Al3Cu2IrY3 [No. 189]; r²SCAN; CIE L*: 75; a* value: -5; CIE b*: 5; C* value in CIELAB color space: 7
OsHf [No. 221]; r²SCAN (remark: metallic, and in good metals electrons carry most of the heat); Pugh's ratio B/G: 1.81; longitudinal speed of sound: 4.79 km s⁻¹; S-wave velocity V_S: 2.70 km s⁻¹; Debye-averaged speed of sound: 3.00 km s⁻¹; characteristic Debye temperature Θ: 347 K; κ_L,min: 0.86 W/m-K
SnCu2Y2 [No. 65]; r²SCAN; ħω_p (intraband, unscreened): 4.23 eV; minimum unscreened plasma energy over polarizations: 3.18 eV; position of the lowest plasmon resonance: 13.70 eV; Q_LSP (−ε′/ε″) at 633 nm: 0.11; total solar absorptance of an opaque surface: 42 %; VLT (10 nm film): 35 %
As8Se9 [No. 166]; r²SCAN+rVV10; volume-normalized absorption cross section of a small nanosphere in water (400–700 nm): 5.8 μm²/μm³; volume-normalized absorption cross section of a small nanosphere in water (700–1350 nm): 1.5 μm²/μm³